DFT results

Within r2SCAN+rVV10, Ta(NtBu)(NEt2)3 adsorbed on a free sheet of graphene (molecularly adsorbed at 0.68 per nm²) is found to have a shortest nonbonded distance from adsorbate H to surface C of 2.68 Å and a largest change in Ta-N bond length on adsorption of -0.013 Å. HCl adsorbed on Si(111), with one CH3 on each top Si atom (coverage 0.87 per nm², intact) was studied in r2SCAN+rVV10, where its shortest nonbonded distance from adsorbate H to surface C equals 2.43 Å and its largest change in Cl-H bond length on adsorption equals 0.007 Å.